DFT results

amorphous In-Ga-Zn oxide (In:Ga:Zn = 1:4:1), O atom (bonded to 1 In, 2 Ga and 1 Zn; 2.52 Å from the defect) at interstitial H (charge -1; as H on metal; nearest metals Zn at 1.8 Å, In at 1.9 Å, Ga at 2.9 Å, Zn at 2.9 Å and In at 3.1 Å) by r²SCAN (remark: not checked against measurements; a learned potential made the glass; usually not the lowest form at this charge; without the cell's charged background, about 0.2 eV higher per unit of positive charge; with the core hole its sign may differ) -> initial-state O 1s core-level binding energy shift relative to the O average in the defect-free film 0.10 eV, initial-state O 1s core-level binding energy shift relative to the same atom in the defect-free structure 0.00 eV
amorphous InGaO_x (In/Ga = 3/1), O atom (bonded to 1 In and 2 Ga; to 2 In and 2 Ga without the defect; 3.27 Å from the defect) at an O vacancy (charge +2; the missing O was bonded to 3 In and 1 Ga; nearest metals In at 1.9 Å, In at 2.2 Å, Ga at 2.4 Å, In at 2.6 Å and In at 3.3 Å) by r²SCAN (remark: not checked against measurements; a learned potential made the glass; without the cell's charged background, about 0.2 eV higher per unit of positive charge; with the core hole its sign may differ) -> initial-state O 1s core-level binding energy shift relative to the O average in the defect-free film -0.36 eV, initial-state O 1s core-level binding energy shift relative to the same atom in the defect-free structure -0.28 eV
Ga$_{2}$O$_{3}$ in the amorphous phase, O atom (bonded to 3 Ga; 2.72 Å from the defect) at an O vacancy (charge 0; the missing O was bonded to 2 Ga; nearest metals Ga at 1.4 Å, Ga at 1.6 Å, Ga at 2.7 Å, Ga at 3.6 Å and Ga at 3.6 Å) by r²SCAN (remark: not checked against measurements; a learned potential made the glass; with the core hole its sign may differ) -> initial-state O 1s core-level binding energy shift relative to the O average in the defect-free film -0.12 eV, initial-state O 1s core-level binding energy shift relative to the same atom in the defect-free structure 0.01 eV
amorphous InGaO_x (In/Ga = 1/5), O atom (bonded to 1 In and 2 Ga; 2.86 Å from the defect) at an O vacancy with one H 2.8 Å away (charge -1; as H on metal; the missing O was bonded to 3 Ga; the metals nearest to the vacant site are Ga at 1.5 Å, Ga at 1.7 Å, Ga at 2.2 Å, Ga at 3.2 Å and Ga at 3.3 Å) by r²SCAN (remark: not checked against measurements; a learned potential made the glass; metals trap two of the electrons, and in HSE06 such forms are almost never as stable as charge +1; without the cell's charged background, about 0.2 eV higher per unit of positive charge; with the core hole its sign may differ) -> initial-state O 1s core-level binding energy shift relative to the O average in the defect-free film 0.11 eV, initial-state O 1s core-level binding energy shift relative to the same atom in the defect-free structure -0.04 eV